Computed values

crystal, space group, method, result
V3B4, "P42/nmc, no. 137", "phonons alone in r²SCAN, at 300 K", electron MFP at 300 K from r²SCAN 10.7 nm
Sc3Pt2AuSiSb2, Imm2, DFT-r2SCAN, K0 117 GPa